{"compound": "rhombohedral InSe", "method": "PBE+D3(BJ)", "computed VBM–CBM gap [eV]": 0.30, "measured": "band gap = 1.26 eV (γ, single crystal, 300 K, direct)"}
{"compound": "FeNbSe4 (iron niobium selenide)", "space_group": "Cm", "method": "PBE+D3(BJ)", "computed VBM–CBM gap [eV]": 0.00}